Relaxed structures from a DFT study of the aqueous cleavage of the Si-O bond of Si(OH)2F-OSiH3 (a cluster model of SiO2) by H3PO4 with H3O⁺; 3 further explicit waters, its parts already together

They can include metastable forms and fragments. Learned potentials proposed many of the starting structures.

The reactants' complex (1 F, 17 H, 11 O, 1 P and 2 Si atoms, charge +1, singlet), relaxed in B3LYP-D4 in a continuum of water:
32
pbc="F F F"
O 2.548 -1.714 0.863
Si 2.452 -0.137 0.47
O 1.304 0.561 1.384
F 3.847 0.582 0.801
O 2.205 -0.007 -1.1
Si 1.684 -0.449 -2.604
O -3.168 -0.891 0.585
P -1.654 -1.151 0.459
O -1.504 -2.661 0.266
O -1.014 -0.424 -0.75
O -0.97 -0.65 1.768
O 0.754 -3.657 0.005
O -1.292 2.104 -0.73
O -3.719 1.572 0.516
O 0.598 3.071 0.99
H 1.43 -2.999 0.292
H 1.082 1.533 1.274
H 2.855 -0.409 -3.51
H 0.665 0.52 -3.059
H 1.129 -1.819 -2.56
H -3.456 0.117 0.571
H -0.527 -3.083 0.172
H -1.083 0.607 -0.77
H 0.263 3.54 1.772
H 0.864 -4.421 0.593
H -0.614 2.542 -0.157
H -2.932 1.928 0.039
H -1.241 2.534 -1.598
H -4.484 1.783 -0.043
H -0.075 -0.189 1.664
H 1.296 3.64 0.625
H 2.76 -1.977 1.774
